Relaxed structures from a DFT study of a free-standing 3 nm thick (111) film of Co (Fm-3m); 15 atomic layers

They can include metastable forms, forms that only their symmetry keeps from distorting, and reference structures, such as a clean host or a free molecule. Many lattices were held, and may come from another functional.

A film (15 Co atoms, net moment 24.4 μB), relaxed in PBEsol:
15
Lattice="2.4482 0 0 1.2241 2.1202 0 0 0 43" pbc="T T F"
Co 2.448 1.413 7.539
Co 1.224 0.707 9.477
Co 0 0 11.511
Co 2.448 1.413 13.496
Co 1.224 0.707 15.506
Co 0 0 17.499
Co 2.448 1.413 19.503
Co 1.224 0.707 21.5
Co 0 0 23.497
Co 2.448 1.413 25.501
Co 1.224 0.707 27.494
Co 0 0 29.504
Co 2.448 1.413 31.489
Co 1.224 0.707 33.523
Co 0 0 35.461
